Computed values

formula & space group & case & functional & result \\
\hline
O$_{3}$SeTh$_{2}$ & No. 129 & - & r²SCAN+rVV10 & D$_{calc}$ 9.76 g/cc; energy relative to competing phases 4 meV atom⁻¹; atomization energy per atom 7.75 eV atom⁻¹ \\
PbSn2P3 & C2/m & - & r²SCAN+rVV10 & D$_{calc}$ 5.61 g/cc; energy relative to competing phases 44 meV atom⁻¹; atomization energy per atom 3.46 eV atom⁻¹; electronic density of states at the Fermi level N(E$_{F}$) 0.03 per eV per atom \\
Cl$_{2}$Cs$_{2}$Rb & No. 166 & - & r²SCAN, from the optical spectrum & ħω_p (Drude) 1.68 eV \\
HLiPd & No. 123 & - & r2SCAN & E$_{f}$ -0.42 eV atom⁻¹ \\
CaP$_{5}$ & No. 2 & - & r2SCAN & net magnetization 0.00 μ_B/atom \\
BaBiK & No. 62 & - & HSE06+D3 & net magnetization 0.00 μ_B/atom \\
NO$_{3}$PTi & No. 40 & - & r²SCAN+D4 & D$_{calc}$ 3.64 g/cc; energy relative to competing phases 22 meV atom⁻¹ \\
In$_{3}$SbTe & No. 109 & spin polarization neglected & r²SCAN+rVV10 & D$_{calc}$ 5.43 g/cc; atomization energy per atom 2.80 eV atom⁻¹; electronic density of states at the Fermi level N(E$_{F}$) 0.204 per eV per atom \\
BaBeGeO$_{4}$ & No. 143 & - & r2SCAN & cell volume per atom 14.6 Å³/atom \\
As$_{4}$Ca$_{3}$Cu$_{2}$Mg$_{2}$ & No. 164 & - & r²SCAN+rVV10 & net magnetization 0.00 μ_B/atom \\
Ag$_{3}$ClS & No. 146 & - & r²SCAN+rVV10 & D$_{calc}$ 6.17 g/cc; atomization energy per atom 3.09 eV atom⁻¹ \\
RaThTe4 & P21 & gap: G0W0, wavelength: 1064, thickness: 500 & r²SCAN+rVV10 with independent particles and G0W0's gap, at long wavelengths & zero-frequency IPA refractive index n(0) 3.82; independent-particle birefringence Δn in the long-wavelength limit 1.432 \\
AuH$_{2}$Ra & No. 63 & - & r2SCAN & net magnetization 0.00 μ_B/atom \\
CaPtSn & No. 62 & - & r2SCAN & D$_{calc}$ 8.75 g/cc; energy relative to competing phases -90 meV atom⁻¹; atomization energy per atom 4.68 eV atom⁻¹; electronic density of states at the Fermi level N(E$_{F}$) 0.38 per eV per atom \\
ordered Mg$_{0.4}$Zn$_{0.6}$Se & No. 119 & - & r2SCAN & cell volume per atom 24.1 Å³/atom \\
CsSe$_{3}$Sn & No. 2 & - & r²SCAN+rVV10, averaged at 300 K & average hole effective mass 1.84 m0 \\